Q: What does harmonic transition-state theory on RPBE//rev-vdW-DF2 give for the reaction TiCpCl3* → TiCl3* + (Cp)* on Si-terminated C54-TiSi2(111) precovered with 3.3 (Cp) per nm² (slab cell with a surface area of 1.82 nm²) (remark: only an estimate, as no saddle converged; may be too fast, as any rise to the separated fragments isn't counted; the reactant is unbound in this method, so this means little)?
A: The decadic logarithm of the forward rate coefficient in s⁻¹ at 200 °C is -15.3, the decadic logarithm of the forward rate coefficient in s⁻¹ at 300 °C is -10.2 and the decadic logarithm of the forward rate coefficient in s⁻¹ at 400 °C is -6.6.

Q: What does HISS give for interstitial O near the Al2O3/Ga-terminated GaAs(001) interface (2.4 Å into the GaAs from interface 2, the lower cation-terminated (001) face of GaAs against Al2O3, bonded to 1 As + 1 Ga at charge 0, bonded to 4 Ga at charge -2, Fermi level at the VBM of GaAs, against O2 molecules) (remark: one site in one model; not checked against measurements)?
A: The defect formation energy in charge state 0 is -1.58 eV.

Task: estimate the r2SCAN+rVV10 result for the band of the O-H stretch of hydrogen-bonded OH bonded to two Al (one mode per cell) at the reacting site after the step Ru(dmbd)(CO)3 → Ru(dmbd)(CO)2* + CO (dmbd = 2,3-dimethylbutadiene) on hydroxylated alpha-Al2O3 (0001) carrying 15.3 × 10¹⁴ bridging OH/cm² (1.4 nm² per periodic cell) (remark: the product may have lower forms).
Answer: average length of the stretching bonds 0.966 Å, axial component of the bond's Cartesian interatomic force constant 46.2 eV/Å² and H···C hydrogen-bond length 2.19 Å

Task: estimate the LAK on r2SCAN geometries result for an O atom (of a hydroxyl; neighbours In at 2.19 Å (which has 5 O), In at 2.21 Å (6 O); H at 0.972 Å; 0.97 Å from the defect) at interstitial H (charge +1; as a hydroxyl; nearest metals In at 2.4 Å, In at 2.6 Å, Ga at 2.8 Å, In at 2.8 Å and In at 3.0 Å) in amorphous In-Ga oxide (In:Ga = 3:1) (remark: such values missed their lab check; a learned potential made the glass; includes a lasting rearrangement of the glass).
Answer: ¹⁷O quadrupolar coupling constant C_Q -5.86 MHz and asymmetry η_Q of the quadrupole coupling tensor 0.50

Task: estimate the r2SCAN ΔSCF on r2SCAN+rVV10 geometries result for a Si atom (bonded to O and 3 C) of intact adsorbed SiMe3(OH) on bare Rh(111) (coverage 1.01 per nm²) (remark: not checked against measurements).
Answer: initial-state part of the Si 2p3/2 shift (relative to Si bonded to O and 3 C in gaseous SiMe3(OH), after adding the adsorbate-free surface's work function) 1.56 eV

Task: estimate the HSE06 result for the F_O–Li_Ga center in monoclinic Ga2O3 (charge +1, spin 1, on the Ga site with 4 O at a mean 1.84 Å and the O site with 3 Ga at a mean 1.91 Å, about Cs symmetry, nucleus: Ga with 4 O at 1.83 to 1.86 Å, 3.27 Å from the atom with the most spin) (remark: the isotropic part lacks core polarization).
Answer: ⁶⁹Ga A-tensor eigenvalue of least magnitude -17.9 MHz, gallium-69 hyperfine parameter along the principal axis of second-strongest coupling -19.1 MHz and ⁶⁹Ga principal hyperfine coupling constant (largest in magnitude) -19.2 MHz

Q: What does ωB97X-D3(BJ) give for the transition state of the gas-phase oxidative addition Mo(EtCp)2 + HCl → MoH(EtCp)2Cl (reaction in the triplet state)?
A: The r(Cl–H) for the bond being broken is 1.77 Å, the Mayer bond order of the breaking Cl–H bond is 0.29, the interatomic distance R(Mo-Cl) of the incipient bond is 3.19 Å, the forming-bond Mo-Cl Mayer BO is 0.34, the interatomic distance R(Mo-H) of the incipient bond is 1.75 Å and the forming-bond Mo-H Mayer BO is 0.57.

Task: estimate the HSE06 result for the Si_Ga–N_i center in α-GaN (ground-state configuration in each charge state) (remark: not checked against measurements).
Answer: minimum principal component of the elastic dipole tensor for q = 0 (positive = expansive) 2.8 eV, median of the three elastic dipole tensor eigenvalues for the defect with charge 0 (positive when the crystal tends to expand) 6.5 eV and highest principal component of the elastic dipole tensor, P_max (charge state 0, positive for expansion of the host) 15.3 eV

Q: What does r2SCAN on HSE06 geometries give for the Ca_Hf–V_O center in baddeleyite-type HfO2 (charge +1, spin 1/2, on the O site with 3 Hf at a mean 2.08 Å, about C1 symmetry, nucleus: O with 2 Hf at 2.12 to 2.23 Å and 1 Ca at 2.26 Å, with the most spin) (remark: this charge is never the stable one; in a test radical the isotropic part was over 25% off the all-electron value)?
A: The ¹⁷O Fermi contact term is -85.8 MHz and the electron–nuclear dipolar coupling constant T for ¹⁷O (A∥ = A_iso + 2T) is -110 MHz.

Task: estimate the HSE06 on r2SCAN+rVV10 geometries result for zb-GaN:Ca,Nb with Ca on 16.7% and Nb on 8.33% of cation sites (fully relaxed, single Ga36Ca8Nb4N48 SQS) (remark: not checked against measurements).
Answer: energy difference from the wurtzite phase, E − E_wurtzite 95.1 meV per formula unit

Task: estimate the ωB97X-D3(BJ) result for the transition state for the oxidative addition reaction PtCl2(CO) + HF → PtHCl2F(CO) in the gas phase (along the singlet reaction coordinate).
Answer: r(F–H) for the bond being broken 1.52 Å, Mayer bond order of the breaking F–H bond 0.24, interatomic distance R(Pt-F) of the incipient bond 1.98 Å, forming-bond Pt-F Mayer BO 0.56, interatomic distance R(Pt-H) of the incipient bond 1.57 Å and forming-bond Pt-H Mayer BO 0.71

Q: What does RPBE on rescaled r2SCAN geometries give for a freestanding 0.2-nm-thick (100)-oriented thin film of Nb3Al (space group Pm-3n, cubic) (1-atomic-layer film, top and bottom Al/Nb-terminated, 300 K, current along whichever in-plane ⟨100⟩ axis conducts less) (remark: not checked against measurements; functionals differ widely on its moments)?
A: The Sharvin conductance per width G_Sh/W at a Fermi-level offset of -0.2 eV is 1.95 G₀/nm, the Sharvin conductance per width G_Sh/W at a Fermi-level offset of -0.1 eV is 1.32 G₀/nm, the Sharvin conductance per width G_Sh/W at a Fermi-level offset of +0.1 eV is 2.87 G₀/nm and the Sharvin conductance per width G_Sh/W at a Fermi-level offset of +0.2 eV is 3.37 G₀/nm.

Q: What does DD-PBE0 on HSE06 geometries give for B on C's site next to Be on C's site in C (space group Fd-3m) (charge 0, spin 1/2, about Cs symmetry, nucleus: C with 4 C at 1.53 to 1.55 Å, 2.41 Å from the atom with the most spin, mean of 2 alike) (remark: probably depends on the cell's size)?
A: The A_iso(¹³C) is 10.3 MHz, the dipolar part of the ¹³C hyperfine interaction, (A∥ − A_iso)/2 is 4.53 MHz and the spin density integrated over the atom's Voronoi cell is 0.030 electrons.

Task: estimate the r2SCAN+rVV10 result for SiH2(NHtBu)2 adsorbed on Si0.5Ge0.5(100), with OH on each dimer's Si and H on its Ge, on alternate sides of the row (coverage 0.41 per nm², intact) (remark: one random arrangement of the alloy).
Answer: surface deformation energy 0.19 eV, deformation energy of the adsorbate 0.25 eV, interaction energy of the deformed adsorbate and surface -1.49 eV and nonlocal correlation contribution to the adsorption energy (dispersion) -0.52 eV

Task: estimate the LAK on r2SCAN geometries result for an O atom (bonded to 1 In and 2 Ga; 3.82 Å from the defect) at interstitial H (charge -1; as a hydroxyl; nearest metals Ga at 2.5 Å, Ga at 2.5 Å, Ga at 2.6 Å, Ga at 2.6 Å and Ga at 2.9 Å) in amorphous InGaO_x (In/Ga = 1/5) (remark: such values missed their lab check; a learned potential made the glass; metals trap two of the electrons, and in HSE06 such forms are almost never as stable as charge +1; includes a lasting rearrangement of the glass).
Answer: ¹⁷O quadrupolar coupling constant C_Q 5.73 MHz

Task: estimate the harmonic transition-state theory on optB88-vdW//rev-vdW-DF2 result for the reaction dmap* → CH3N(CH3)CH2C(CH3)O* + H* on Ni-terminated δ-Ni2Si(100) (axes b < a < c) precovered with 15.3 Si per nm² (1.05 nm² cell, dmap: 1-dimethylamino-2-propoxide) (remark: the same calculation in rev-vdW-DF2 missed its lab check on clean surfaces' barriers; the surface itself rearranges; a structure isn't fully relaxed).
Answer: log10 of the backward rate constant in site⁻¹ s⁻¹ at 300 °C and unit coverages -3.3